{"formula": "EuTe₂", "sg": "No. 139", "xc": "r2SCAN+rVV10", "formation energy [eV per atom]": -1.33}
{"formula": "Pb₂HgBr₆", "sg": "No. 162", "xc": "optB86b-vdW", "formation energy [eV per atom]": -0.69}
{"formula": "defect chalcopyrite ZnGa₂Te₄", "sg": "No. 82", "xc": "r²SCAN", "formation energy [eV per atom]": -0.47}
{"formula": "Sc₃GaN₄", "sg": "No. 221", "xc": "r2SCAN+rVV10", "formation energy [eV per atom]": -1.69}
{"formula": "Ti₂Nb₃Tc", "sg": "No. 123", "xc": "r²SCAN", "formation energy [eV per atom]": -0.15}
{"formula": "rock-salt RbI", "sg": "Fm-3m", "xc": "r2SCAN+rVV10", "formation energy [eV per atom]": -1.71, "experiment": "formation enthalpy -332 kJ/mol (298 K)"}
{"formula": "antifluorite Na₂Se", "xc": "HSE06", "formation energy [eV per atom]": -1.18, "experiment": "formation enthalpy -82 kcal/mol (CaF2 type, 298 K)"}
{"formula": "defect chalcopyrite HgIn₂Se₄", "xc": "HSE06+D3", "formation energy [eV per atom]": -0.56}
{"formula": "Hf(CN2)2", "sg": "Pn-3m", "xc": "r2SCAN+rVV10", "formation energy [eV per atom]": -0.43}
{"formula": "KNbS₂", "sg": "No. 194", "xc": "rev-vdW-DF2", "formation energy [eV per atom]": -1.31}
{"formula": "CsLiTlAsO₄", "sg": "No. 36", "xc": "r2SCAN+rVV10", "formation energy [eV per atom]": -1.73}
{"formula": "GaAlCl₄", "sg": "No. 125", "xc": "r2SCAN+D4", "formation energy [eV per atom]": -1.48}
{"formula": "W₄SnB₂", "sg": "No. 140", "xc": "r²SCAN", "formation energy [eV per atom]": 0.40}
{"formula": "NbWO₅(OH)", "sg": "No. 1", "xc": "r²SCAN", "formation energy [eV per atom]": -2.31}
{"formula": "ScAlSb₂O₆", "sg": "No. 14", "xc": "r2SCAN+rVV10", "formation energy [eV per atom]": -2.34}
{"formula": "HoCuSnCl₆", "sg": "No. 146", "xc": "r²SCAN", "formation energy [eV per atom]": -1.64}